Crystal  Symmetry  System  Method  Remark  ω_max(Γ) [cm⁻¹]
orthorhombic BaSrIn2N2  Imma  -  r2SCAN  without LO-TO splitting  593
rhombohedral Ti2Zn2C  R-3m  -  PBEsol  without LO-TO splitting  683
rhombohedral MgMoBr6  R-3  -  r2SCAN  without LO-TO splitting  236
tetragonal Mg2Zr2Ga  I4/mmm  -  r2SCAN  without LO-TO splitting  238
2H-YCuO2  P63/mmc  at 5 GPa  r2SCAN  without LO-TO splitting  769
Zr2S  P63/mmc  -0.75% uniaxial strain along [0001]  PET-OMAD-S (machine-learned potential)  without LO-TO splitting  326
trigonal Hf2SSe2Te  P3m1  -  rev-vdW-DF2  without LO-TO splitting  292
rhombohedral In2Ga2P3As  R3m  -  PBEsol  without LO-TO splitting  360
tetragonal Nb2Al  I4/mmm  -  r2SCAN  without LO-TO splitting  306
trigonal RhPt2Sn2  P-3m1  -  HSE06  without LO-TO splitting  196
orthorhombic Sc4Sb3Se  Cmmm  -  HISS  without LO-TO splitting  264
1T-SiTe2  P-3m1  -  rVV10  without LO-TO splitting  266
NaBTiO4  I-4  -  r2SCAN  without LO-TO splitting  974
AgNi2AlO4  I-42m  +2.4% biaxial strain in the (110) plane, other dimensions held  r2SCAN  doubtful: the cells may differ in a second way, such as a distortion that only some of them made, so their differences needn't come from the stated change; without LO-TO splitting  697
hexagonal VSe  P6_3/mmc  biaxial ε∥ = -1.6%, (0001) plane  PBEsol  not the ground state; without LO-TO splitting  258
monoclinic Ge5SSeTe3  Cm  biaxial ε∥ = -1%, (001) plane  r2SCAN  without LO-TO splitting  249
NiAs-type NbS  -  biaxial ε∥ = +1.5%, (10-10) plane  MACE-MPA-0 (machine-learned potential)  without LO-TO splitting  361
hexagonal NaScCdH6  P-6  -  PBEsol  without LO-TO splitting  1345
triclinic CdZnSi2SbP3  P1  under an applied pressure of 4 GPa  HSE06  without LO-TO splitting  513
trigonal Ta3W2Ti  P3m1  -  PBEsol  without LO-TO splitting  254
orthorhombic Sr2ZnO3  Immm  -  SevenNet-l3i5 (machine-learned potential)  without LO-TO splitting  504
trigonal NaGaSe2  P-3m1  -  HSE06  without LO-TO splitting  251
tetragonal ScAlN2  P4/mmm  under an applied pressure of 4.5 GPa  PBEsol  without LO-TO splitting  649
trigonal Cd5HgSe4Te2  P3m1  -  MACE-MPA-0+D3(BJ) (machine-learned potential)  without LO-TO splitting  182